First-principles data

formula; space group; case; functional; surface energy per unit area [J/m2]
tetragonal LiLaBi2; P4/nmm; (113) face; r²SCAN+rVV10; 0.9